- orthorhombic MgSiN$_{2}$ (Pna2$_{1}$, orthorhombic), sodium in an interstitial position ($\mathrm{Na_{i}}$): DFT (r2SCAN) (remark: may include the filling of a band) binding energy of a single interstitial Na atom -6.49 eV, voltage for inserting one sodium atom -6.49 V
- Ti$_{5}$AgSn$_{3}$ (P6$_{3}$/mcm, hexagonal): DFT (r2SCAN) enthalpy of formation -0.33 eV per atom
- Sr$_{5}$Cr$_{5}$O$_{14}$ (R-3m, rhombohedral): r2SCAN+U volume per atom 12.6 Å^3/atom
- Li$_{5}$ReN$_{4}$ (Pmmn, orthorhombic): r2SCAN+rVV10 degree of elongation of the equilibrium particle shape 1.03, flatness of the equilibrium crystal shape 1.34, fractional area of the dominant set of symmetry-equivalent faces on the Wulff polyhedron 36 %, Wulff-averaged surface energy 0.96 J m-2, formation energy at a particle size of 5 nm -0.723 eV per atom, Wulff shape sphericity Ψ 0.90